{"formula": "F/a-Al2O3 at 7.2 F atoms nm⁻²", "case": "Si atom (bonded to 2 H and 2 Cl) of intact adsorbed SiH2Cl2, coverage 0.90 per nm²", "xc": "r2SCAN on r2SCAN+rVV10 geometries", "remark": "one small patch, and a learned potential made the glass; the surface is metastable, as it has a lower form", "ground-state partial charge on Si from Bader analysis [e]": 2.73, "final-state partial charge on Si from Bader analysis, including the charge of the core hole [e]": 1.97, "gain in QTAIM electron population of the adsorbate due to the core hole (exaggerates the charge transfer)": 0.09}
{"formula": "bare NiSi(010), in the setting Pnma, whose b is the shortest axis", "case": "surface Si atom (bonded to H, 4 Ni and Si; 0.2 Å above the adsorbate-free surface's top heavy atom) beside reacted HCl (split into Cl (on Si) and H (on Si)), coverage 0.89 per nm²", "xc": "r2SCAN on r2SCAN+rVV10 geometries", "remark": "the thin slab distorts; the surface is metastable, as it has a lower form; other products may be lower", "ground-state partial charge on Si from Bader analysis [e]": 0.86, "final-state partial charge on Si from Bader analysis, including the charge of the core hole [e]": -0.06}
{"formula": "quartz (silica)", "sg": "P3_221", "case": "F_O–Ge_Si center, charge -1, atom: Si with 3 O at 1.65 to 1.70 Å, 1 F at 1.69 Å and 1 Ge at 2.50 Å, 1.3 Å from the defect", "xc": "r²SCAN", "ground-state q_Bader(Si) [e]": 3.05, "Si Bader charge variation ΔQ with respect to the perfect lattice [e]": -0.21}
{"formula": "adsorbate-free Si(100) with buckled Si-Si dimers in a p(2×2) arrangement", "case": "surface Si atom (bonded to 3 Si, and to Si of the adsorbate; 0.2 Å below the adsorbate-free surface's top heavy atom) beside the adsorbed product of the step SiMe3(NMe2) → SiMe3* + NMe2*, coverage 0.85 per nm²", "xc": "r2SCAN on r2SCAN+rVV10 geometries", "remark": "the product may have lower forms", "ground-state partial charge on Si from Bader analysis [e]": 0.01, "final-state partial charge on Si from Bader analysis, including the charge of the core hole [e]": -1.44}
{"formula": "H-terminated Si0.5Ge0.5(100)-(2×1) (one H per dimer atom)", "case": "surface Si atom (bonded to H and 2 Ge, and to F of the adsorbate; 0.1 Å above the adsorbate-free surface's top heavy atom) beside reacted XeF2 (split into Xe (with no bond to the surface), F (on Si) and F (on Ge)), coverage 0.82 per nm²", "xc": "r2SCAN on r2SCAN+rVV10 geometries", "remark": "one random arrangement of the alloy; other products may be lower", "ground-state partial charge on Si from Bader analysis [e]": 1.67, "final-state partial charge on Si from Bader analysis, including the charge of the core hole [e]": 0.93}
{"formula": "hydroxylated monoclinic HfO2(-111), with 2.3 terminal OH and 2.3 bridging OH per nm²", "case": "Si atom (in Cl5Si2; bonded to 2 Cl and Si, and to 2 O of the surface) of the adsorbed product of the step O-H* + Si2Cl6 → O-Si(SiCl3)Cl2* + HCl (SiCl3 = trichlorosilyl), coverage 0.76 per nm²", "xc": "r2SCAN on r2SCAN+rVV10 geometries", "remark": "the product may have lower forms", "ground-state partial charge on Si from Bader analysis [e]": 2.54, "final-state partial charge on Si from Bader analysis, including the charge of the core hole [e]": 1.75, "gain in QTAIM electron population of the adsorbate due to the core hole (exaggerates the charge transfer)": 0.44}
{"formula": "clean RuAl(110)", "case": "Si atom (in C2H6Si; bonded to 2 C, and to 2 Ru of the surface) of reacted SiHMe3 (split into C2H6Si (on Ru), H (on Ru) and CH3 (on Ru)), coverage 1.00 per nm²", "xc": "r2SCAN on r2SCAN+rVV10 geometries", "remark": "other products may be lower", "ground-state partial charge on Si from Bader analysis [e]": 1.90, "final-state partial charge on Si from Bader analysis, including the charge of the core hole [e]": 0.82, "gain in QTAIM electron population of the adsorbate due to the core hole (exaggerates the charge transfer)": 1.40}
{"formula": "amorphous InGaZnO4 with a surface OH density of 6.9 nm⁻²", "case": "Si atom (in Cl3Si; bonded to 3 Cl, and to O of the surface) of reacted SiCl4 (split into Cl3Si (on O) and Cl (on Ga)), coverage 0.86 per nm²", "xc": "r2SCAN on r2SCAN+rVV10 geometries", "remark": "one small patch, and a learned potential made the glass; the surface is metastable, as it has a lower form; other products may be lower", "ground-state partial charge on Si from Bader analysis [e]": 2.98, "final-state partial charge on Si from Bader analysis, including the charge of the core hole [e]": 2.64, "gain in QTAIM electron population of the adsorbate due to the core hole (exaggerates the charge transfer)": 0.31}
{"formula": "bare β-Si3N4 (0001) surface", "case": "surface Si atom (bonded to 3 N, and to O of the adsorbate; 0.6 Å below the adsorbate-free surface's top heavy atom) beside adsorbed atomic O, coverage 0.67 per nm²", "xc": "r2SCAN on r2SCAN+rVV10 geometries", "remark": "the surface is metastable, as it has a lower form; a bond of the surface opens", "ground-state partial charge on Si from Bader analysis [e]": 3.04, "final-state partial charge on Si from Bader analysis, including the charge of the core hole [e]": 2.81}
{"formula": "Ir(111) slab with a p(2×2) array of O adatoms in threefold fcc positions (¼ monolayer)", "case": "Si atom (in Cl3Si; bonded to 3 Cl, and to O of the surface) of reacted Si2Cl6 (split into Cl2Si (on Ir and O), Cl3OSi (with O from the slab, on Ir) and Cl (on Ir)), coverage 0.98 per nm²", "xc": "r2SCAN on r2SCAN+rVV10 geometries", "remark": "other products may be lower", "ground-state partial charge on Si from Bader analysis [e]": 3.00, "final-state partial charge on Si from Bader analysis, including the charge of the core hole [e]": 2.51, "gain in QTAIM electron population of the adsorbate due to the core hole (exaggerates the charge transfer)": 0.81}
{"formula": "clean CoSi2(111) surface with Si–Co–Si trilayer termination", "case": "surface Si atom (bonded to 3 Co and Si, and to N of the adsorbate; 0.1 Å above the adsorbate-free surface's top heavy atom) beside reacted SiH2(NEt2)2 (split into C8H21N2Si (on Co and Si) and H (on Co)), coverage 0.91 per nm²", "xc": "r2SCAN on r2SCAN+rVV10 geometries", "remark": "other products may be lower", "ground-state partial charge on Si from Bader analysis [e]": 0.87, "final-state partial charge on Si from Bader analysis, including the charge of the core hole [e]": 0.00}
{"formula": "bare (110)-oriented molybdenum surface", "case": "Si atom (bonded to 3 H, and to 3 Mo of the surface) of intact adsorbed Si2H6, coverage 0.89 per nm²", "xc": "r2SCAN on r2SCAN+rVV10 geometries", "remark": "partly dissociated, with a bond stretched by over 18%; at best metastable, as a reacted form is lower", "ground-state partial charge on Si from Bader analysis [e]": 1.27, "final-state partial charge on Si from Bader analysis, including the charge of the core hole [e]": 0.27, "gain in QTAIM electron population of the adsorbate due to the core hole (exaggerates the charge transfer)": 1.06}